We ran GGA-PBE on a face-centered cubic aluminum(111) slab (7.0 Å thick film) and found that its average distance from each atom to its closest neighbor is 2.851 Å, its film thickness t from the outermost nuclear positions is 4.652 Å and its shortest interatomic distance is 2.851 Å.
We ran GGA-PBEsol on a SrAs2O6(11-20) slab (space group No. 162) (4.9 Å thick film) and found that its average distance from each atom to its closest neighbor is 1.823 Å, its film thickness t from the outermost nuclear positions is 4.166 Å and its shortest interatomic distance is 1.679 Å.